{"formula": "HfZrFeIr", "sg": "F-43m", "xc": "r²SCAN", "interband ε2 (3 eV)": 16, "interband ε2 (5 eV)": 12}
{"formula": "TiHfSb", "sg": "P4/nmm", "xc": "r²SCAN", "interband ε2 (3 eV)": 13, "interband ε2 (5 eV)": 8.8}
{"formula": "In2Ag2MgBa", "sg": "P-3m1", "xc": "r²SCAN", "interband ε2 (0.5 eV)": 24, "interband ε2 (0.75 eV)": 38, "interband ε2 (1 eV)": 20, "interband ε2 (1.25 eV)": 13, "interband ε2 (1.5 eV)": 16, "interband ε2 (2 eV)": 14}
{"formula": "LaCu2Al", "sg": "P63/mmc", "xc": "r²SCAN", "interband ε2 (0.5 eV)": 74, "interband ε2 (0.75 eV)": 46, "interband ε2 (1 eV)": 33, "interband ε2 (1.25 eV)": 27, "interband ε2 (1.5 eV)": 24, "interband ε2 (2 eV)": 12}
{"formula": "Sn2Au2PtSb2", "sg": "C2/m", "xc": "r²SCAN", "interband ε2 (0.5 eV)": 75, "interband ε2 (0.75 eV)": 51, "interband ε2 (1 eV)": 44, "interband ε2 (1.25 eV)": 39, "interband ε2 (1.5 eV)": 32, "interband ε2 (2 eV)": 24}
{"formula": "W5V2", "sg": "C2/m", "xc": "r²SCAN", "interband ε2 (0.5 eV)": 41, "interband ε2 (0.75 eV)": 36, "interband ε2 (1 eV)": 35, "interband ε2 (1.25 eV)": 35, "interband ε2 (1.5 eV)": 30, "interband ε2 (2 eV)": 23}
{"formula": "Zn6Au5Pd", "sg": "Immm", "xc": "r²SCAN", "interband ε2 (0.5 eV)": 48, "interband ε2 (0.75 eV)": 25, "interband ε2 (1 eV)": 9.5, "interband ε2 (1.25 eV)": 4.8, "interband ε2 (1.5 eV)": 3.6, "interband ε2 (2 eV)": 3.9}
{"formula": "AlPtLaGe2", "sg": "I4mm", "xc": "r²SCAN", "interband ε2 (0.5 eV)": 46, "interband ε2 (0.75 eV)": 22, "interband ε2 (1 eV)": 13, "interband ε2 (1.25 eV)": 20, "interband ε2 (1.5 eV)": 33, "interband ε2 (2 eV)": 21}
{"formula": "AlGa2Pt4Sr", "sg": "R-3m", "xc": "r²SCAN", "interband ε2 (0.5 eV)": 37, "interband ε2 (0.75 eV)": 58, "interband ε2 (1 eV)": 45, "interband ε2 (1.25 eV)": 16, "interband ε2 (1.5 eV)": 18, "interband ε2 (2 eV)": 17}
{"formula": "Cu2NiSc", "sg": "I4/mmm", "xc": "r²SCAN", "interband ε2 (3 eV)": 20, "interband ε2 (5 eV)": 8.1}
{"formula": "In6IrBa", "sg": "P4/mmm", "xc": "r²SCAN", "interband ε2 (0.5 eV)": 60, "interband ε2 (0.75 eV)": 48, "interband ε2 (1 eV)": 30, "interband ε2 (1.25 eV)": 25, "interband ε2 (1.5 eV)": 18, "interband ε2 (2 eV)": 20}
{"formula": "Zr8NiCu3", "sg": "P4/mmm", "xc": "r²SCAN", "interband ε2 (3 eV)": 13, "interband ε2 (5 eV)": 9.6}
{"formula": "LaMgCu2Si2", "sg": "P-3m1", "xc": "r²SCAN", "interband ε2 (0.5 eV)": 38, "interband ε2 (0.75 eV)": 25, "interband ε2 (1 eV)": 19, "interband ε2 (1.25 eV)": 18, "interband ε2 (1.5 eV)": 17, "interband ε2 (2 eV)": 14}
{"formula": "CaLa3Pd12", "sg": "P4/mmm", "xc": "r²SCAN", "interband ε2 (3 eV)": 17, "interband ε2 (5 eV)": 11}
{"formula": "Bi2Pd3S2", "sg": "C2/m", "xc": "r²SCAN", "interband ε2 (3 eV)": 13, "interband ε2 (5 eV)": 5.8}
{"formula": "Hf3SbS8", "sg": "R-3m", "xc": "r2SCAN+rVV10", "interband ε2 (3 eV)": 6.3, "interband ε2 (5 eV)": 6.2}
{"formula": "Y4Sb2AsS", "sg": "P2/m", "xc": "r2SCAN+rVV10", "interband ε2 (0.5 eV)": 1.9, "interband ε2 (0.75 eV)": 0.56, "interband ε2 (1 eV)": 1.8, "interband ε2 (1.25 eV)": 4.7, "interband ε2 (1.5 eV)": 6.4, "interband ε2 (2 eV)": 8.3}
{"formula": "Al3Ni2Ti", "sg": "P4/mmm", "xc": "r²SCAN", "interband ε2 (3 eV)": 13, "interband ε2 (5 eV)": 9.0}
{"formula": "InCu2Mg2Sc5", "sg": "P4/mbm", "xc": "r²SCAN", "interband ε2 (0.5 eV)": 58, "interband ε2 (0.75 eV)": 32, "interband ε2 (1 eV)": 28, "interband ε2 (1.25 eV)": 22, "interband ε2 (1.5 eV)": 19, "interband ε2 (2 eV)": 16}
{"formula": "BiPdBa", "sg": "P63/mmc", "xc": "r2SCAN+rVV10", "interband ε2 (0.5 eV)": 6.0, "interband ε2 (0.75 eV)": 9.0, "interband ε2 (1 eV)": 23, "interband ε2 (1.25 eV)": 8.1, "interband ε2 (1.5 eV)": 5.8, "interband ε2 (2 eV)": 10}
{"formula": "Y2IrAg", "sg": "Fm-3m", "xc": "r²SCAN", "interband ε2 (0.5 eV)": 49, "interband ε2 (0.75 eV)": 58, "interband ε2 (1 eV)": 21, "interband ε2 (1.25 eV)": 9.6, "interband ε2 (1.5 eV)": 8.0, "interband ε2 (2 eV)": 9.7}
{"formula": "ZnRu2Mo", "sg": "P4/mmm", "xc": "r²SCAN", "interband ε2 (3 eV)": 29, "interband ε2 (5 eV)": 10}
{"formula": "In3ZnCa2", "sg": "Pmm2", "xc": "r²SCAN", "interband ε2 (3 eV)": 11, "interband ε2 (5 eV)": 4.8}
{"formula": "Al6AuCuTh2", "sg": "P4mm", "xc": "r²SCAN", "interband ε2 (3 eV)": 20, "interband ε2 (5 eV)": 9.8}
{"formula": "AlMn4GeC2", "sg": "P-6m2", "xc": "r²SCAN", "interband ε2 (3 eV)": 16, "interband ε2 (5 eV)": 13}
{"formula": "Al3Ga4Ag", "sg": "C2/m", "xc": "r²SCAN", "interband ε2 (3 eV)": 8.8, "interband ε2 (5 eV)": 1.8}
{"formula": "AgRh4Te8", "sg": "F-43m", "xc": "r2SCAN+rVV10", "interband ε2 (0.5 eV)": 22, "interband ε2 (0.75 eV)": 35, "interband ε2 (1 eV)": 27, "interband ε2 (1.25 eV)": 9.2, "interband ε2 (1.5 eV)": 12, "interband ε2 (2 eV)": 15}
{"formula": "Ni4LaSi", "sg": "Cmmm", "xc": "r²SCAN", "interband ε2 (0.5 eV)": 91, "interband ε2 (0.75 eV)": 63, "interband ε2 (1 eV)": 49, "interband ε2 (1.25 eV)": 38, "interband ε2 (1.5 eV)": 28, "interband ε2 (2 eV)": 17}
{"formula": "TlRbSb", "sg": "C2/m", "xc": "r2SCAN+rVV10", "interband ε2 (3 eV)": 14, "interband ε2 (5 eV)": 4.6}
{"formula": "InPt2Pd8", "sg": "C2/m", "xc": "r²SCAN", "interband ε2 (0.5 eV)": 144, "interband ε2 (0.75 eV)": 81, "interband ε2 (1 eV)": 55, "interband ε2 (1.25 eV)": 39, "interband ε2 (1.5 eV)": 29, "interband ε2 (2 eV)": 18}
{"formula": "Pd2Cu3Ag2", "sg": "C2/m", "xc": "r²SCAN", "interband ε2 (0.5 eV)": 65, "interband ε2 (0.75 eV)": 30, "interband ε2 (1 eV)": 20, "interband ε2 (1.25 eV)": 16, "interband ε2 (1.5 eV)": 16, "interband ε2 (2 eV)": 13}
{"formula": "Pt6MgSb", "sg": "P4/mmm", "xc": "r²SCAN", "interband ε2 (0.5 eV)": 19, "interband ε2 (0.75 eV)": 26, "interband ε2 (1 eV)": 28, "interband ε2 (1.25 eV)": 36, "interband ε2 (1.5 eV)": 38, "interband ε2 (2 eV)": 35}